| Formula | Case | Theory | Remark | Activation barrier (from the adsorbed state) [eV] | Transition-state energy (relative to the separated reactants) [eV] | Reverse barrier (from the adsorbed products) [eV] | Overall barrier (largest rise from any state to a later one, desorption included) [eV] |
|---|---|---|---|---|---|---|---|
| α-cristobalite SiO2(101) with a single-silanol surface concentration of 4.9 × 10¹⁴ cm⁻² | reaction O-GeMe3* + H → O-GeMe2* + CH4 (ligand's removal by a hydrogen atom; following O-H* + GeMe4 → O-GeMe3* + CH4; the grafted Ge is bonded to one O of the surface), 1.63 nm² surface cell | HSE06-D3(BJ)//r2SCAN+rVV10 with a CCSD(T) cluster correction | not checked against measurements | 0.87 | 0.87 | 2.10 | 0.87 |